## Na<sub>2</sub>MgSiSe<sub>4</sub> (space group I-42m)
PBEsol+D4 results
remark: without LO-TO splitting
highest-frequency Γ mode without LO–TO splitting: 411 cm-1

## CaLa<sub>2</sub>SnO (space group P4/mmm)
HSEsol+SOC results
density of states within about 0.2 eV of the Fermi energy: 0.678 states/eV per atom

## VPd7 (space group Fm-3m)
HISS results
magnetic moment: 0.17 μB/atom

## TiNbAu (space group P-3m1)
DFT-PBEsol results
incompressibility: 174 GPa

## LiZrIrGe (space group F-43m)
DD-PBE0 results
theoretical lowest direct bandgap: 2.341 eV

## Zr<sub>3</sub>TiSe<sub>2</sub>Te<sub>6</sub> (space group P2/m), +2% isotropic strain within the (001) plane
HSE06+D3(BJ) results
mean atomic volume: 27.0 A^3/atom

## W8NbMo (space group P-1), -3% biaxial strain in the (001) plane
HSE12s+SOC results
mean atomic volume: 15.4 A^3/atom

## Ga<sub>3</sub>PAsSb (space group Cm)
rVV10 results
remark: doubtful: it includes the strain energy of another functional's geometry
ΔE<sub>f</sub>: -0.21 eV atom⁻¹